Ba3Ge2Bi2 (Immm, no. 71) by r²SCAN+rVV10 => (ρλ)_max (worst transport axis) 75.9 ×10⁻¹⁶ Ω m²
Ca2Pt2In3Sn (Cm) by r2SCAN => (ρλ)_max (worst transport axis) 21.0 ×10⁻¹⁶ Ω m²
Ag2Ga2Sn (C2/m, no. 12) by r2SCAN => (ρλ)_max (worst transport axis) 13.9 ×10⁻¹⁶ Ω m²
ZrCu4Al8 (I4/mmm) by r2SCAN => (ρλ)_max (worst transport axis) 20.5 ×10⁻¹⁶ Ω m²